- ZrSi2 (zirconium silicide) in No. 63, Pt impurity, Δμi ≤ 0 and vacancy E_f ≥ 0 as the only bounds on the rich limits, no limits from other compounds: RPBE on r2SCAN geometries (remark: the same calculation in r2SCAN missed its lab check) equilibrium activation energy for diffusion by the Si vacancy mechanism, relative to its most stable site (Zr-rich limit) 1.87 eV, activation energy for Si-vacancy-mediated diffusion at equilibrium under Si-rich conditions, referenced to the most stable site 2.70 eV
- TiSi (titanium silicide) in No. 62, Pt impurity, Δμi ≤ 0 and vacancy E_f ≥ 0 as the only bounds on the rich limits, no limits from other compounds: RPBE on r2SCAN geometries (remark: the same calculation in r2SCAN missed its lab check; this route is in doubt) equilibrium activation energy for diffusion by the Si vacancy mechanism, relative to its most stable site (Ti-rich limit) 3.76 eV, activation energy for Si-vacancy-mediated diffusion at equilibrium under Si-rich conditions, referenced to the most stable site 5.28 eV
- TiSi2 (titanium silicide) in No. 63, Li impurity, Δμi ≤ 0 and vacancy E_f ≥ 0 as the only bounds on the rich limits, no limits from other compounds: optB86b-vdW on r2SCAN geometries (remark: the same calculation in r2SCAN missed its lab check) equilibrium activation energy for diffusion by the Si vacancy mechanism, relative to its most stable site (Ti-rich limit) 0.82 eV, activation energy for Si-vacancy-mediated diffusion at equilibrium under Si-rich conditions, referenced to the most stable site 1.67 eV
- TaSi2 (tantalum silicide) in No. 180, Pd impurity, Δμi ≤ 0 and vacancy E_f ≥ 0 as the only bounds on the rich limits, no limits from other compounds: optB86b-vdW on r2SCAN geometries (remark: the same calculation in r2SCAN missed its lab check) equilibrium activation energy for diffusion by the Si vacancy mechanism, relative to its most stable site (Ta-rich limit) 2.02 eV, activation energy for Si-vacancy-mediated diffusion at equilibrium under Si-rich conditions, referenced to the most stable site 2.81 eV